DFT results

Compound; Space group; Case; Method; Remark; Result
O8 Pb5 Sn1; P-1; -; DFT-r2SCAN; -; conduction-band effective mass 0.92 m₀
S1 Te1; P1; -; optPBE-vdW; -; average volume per atom 29.9 Å^3/atom
Ga1 S1 Sb1 Se3; P1; -; DFT-PBEsol; -; formation energy from the elements -0.22 eV per atom
hcp Fe; -; +2.25% [0001]/[1-100] shear strain; DFT-r2SCAN; without LO-TO splitting; highest Γ-point phonon frequency 339 1/cm
Au1 Ir1 Mn1 Pt1; Pmmm; -; DFT-PBEsol; not the ground state; average volume per atom 14.7 Å^3/atom
Te6 Ti1 Zr2; R-3; -; r2SCAN+rVV10; -; average volume per atom 29.7 Å^3/atom
KAgCdS2; P2/c; -; DFT-PBEsol; -; "mean clamped-ion dielectric constant 5.020; directionally averaged long-wavelength refractive index 2.241"
Bi2 In4 P1 Sb1; P-4m2; -; DFT-r2SCAN; -; lowest zone-center optical phonon frequency (negative if imaginary) 27.80 1/cm
zincblende SiGe; -; biaxial ε∥ = +3.6%, (111) plane; DFT-r2SCAN; -; "energy relative to the unstrained structure 32.58 meV atom⁻¹; average of the two in-plane principal stresses (tension taken as positive) 6.455 GPa"
Ca1 O3 Sr2; P-3m1; -; SCAN; -; formation energy from the elements -3.10 eV per atom
Ge5 S1 Se2 Te2; R3m; biaxial ε∥ = -1%, (0001) plane; DFT-r2SCAN; without LO-TO splitting; highest Γ-point phonon frequency 250 1/cm
Ca1 Cr1 La2 O6; R-3; -; MACE-MPA-0 (machine-learned potential); without LO-TO splitting; highest Γ-point phonon frequency 614 1/cm